Within DFT (r2SCAN), an In atom (bonded to 4 O; 3.88 Å from the defect) at interstitial H (charge -1; as a hydroxyl; nearest metals Zn at 2.6 Å, In at 2.8 Å, In at 2.8 Å, Zn at 2.9 Å and Zn at 3.1 Å) in InGaZnO4 in a low-density amorphous state at 4.75 g/cm³ (remark: such values missed their lab check, which had only other elements; a learned potential made the glass; it may ionize in a larger cell; metals trap two of the electrons, and in HSE06 such forms are almost never as stable as charge +1) is found to have a ¹¹⁵In nuclear quadrupole coupling constant (C_Q) of -272 MHz and an electric-field-gradient (EFG) asymmetry η of 0.23.